MnCl2, sheet by PBE -> a 3.709 Å, avg. NN distance rNN 2.551 Å, thickness t measured between outermost atomic centres 2.773 Å
VW2CN2 [P3m1, #156], under 2 GPa pressure by r2SCAN -> a 3.048 Å, lattice constant c 17.38 Å, density 10.90 g/cc, avg. NN distance rNN 1.925 Å
Ag2CuSn [P3m1], at 7.5 GPa by r2SCAN -> a 2.987 Å, lattice constant c 8.713 Å, density 9.815 g/cc, avg. NN distance rNN 2.692 Å, distance from silver to the closest atom in its first coordination shell 2.623 Å, distance from Ag to its farthest first-shell neighbor 2.987 Å
alpha-cristobalite SiO2 [P43212] by PBEsol -> a 5.046 Å, lattice constant c 7.036 Å, density 2.228 g/cc, avg. NN distance rNN 1.620 Å; vs measured: a = 4.97, c = 6.94 Å (low-cristobalite), density 2.26 g/cm³ (cristobalite, X-ray density, phase in fly ash sintered at 1200 C, X-ray diffraction)
Hf4CN3 [Cmmm, #65] by PBE -> a 6.473 Å, unit-cell parameter b 9.150 Å, lattice constant c 3.236 Å, density 13.31 g/cc, avg. NN distance rNN 2.277 Å, distance from carbon to the closest atom in its first coordination shell 2.263 Å
Na2Li2OSe [R3m, #160], under 3 GPa pressure by PBEsol -> a 4.114 Å, lattice constant c 18.89 Å, density 2.785 g/cc, avg. NN distance rNN 2.256 Å, distance from Se to its farthest first-shell neighbor 2.672 Å, (V − V0)/V0 -6.920 %
Cd3Se2Te [P3m1] by r2SCAN -> a 4.438 Å, lattice constant c 10.87 Å, density 5.579 g/cc, avg. NN distance rNN 2.683 Å
Ni4Ti2V2Ge7 [I4/mmm, #139] by PBE -> a 12.87 Å, lattice constant c 5.054 Å